Simulation summary

Within ωB97X-D3(BJ), gaseous WH2Cl3⁻ (triplet, anion of: trichlorodihydridotungsten) is found to have a shortest central atom–ligand distance d(W–H) of 1.693 Å, a longest centre–ligand distance r_max(W–H) of 1.730 Å, a shortest central atom–ligand distance d(W–Cl) of 2.315 Å, a longest centre–ligand distance r_max(W–Cl) of 2.425 Å, a minimum Cl-W-Cl angle of 99 deg and a widest Cl–W–Cl angle of 130 deg.
gaseous WH5⁻ (triplet, anion of: tungsten pentahydride) was studied in ωB97X-D3(BJ), where its shortest central atom–ligand distance d(W–H) equals 1.733 Å, its longest centre–ligand distance r_max(W–H) equals 1.873 Å, its minimum H-W-H angle equals 78 deg and its widest H–W–H angle equals 176 deg.